Simulation summary

## HfSb/a-HfO2
DFT-r2SCAN results
remark: a learned potential made the glass; this method failed a lab check: effective work function on HfO₂
effective work function: 3.710 eV

## InSb (110) [F-43m]/CdTe (110) [F-43m] interface
r2SCAN+rVV10 with dielectric-dependent hybrid r2SCAN band edges results
valence offset (film less substrate): 0.91 eV
expt.: the interface of InSb with CdTe: valence band offset 0.87 eV (InSb's edge is the higher)

## Pm-3m ScPt(110) on Pnma MoGe2(001)
r2SCAN+rVV10 results
work of separation: 2.81 J/m²
shortest distance across: 2.45 Å
contact potential: -0.48 eV

## Ge/Hg0.5Zn0.5S0.875Se0.125 on GaAs(110)
HSE06 + SOC results
hole barrier from the first layer into the second: 1.281 eV
computed first layer's gap: 0.711 eV
computed second layer's gap: 1.469 eV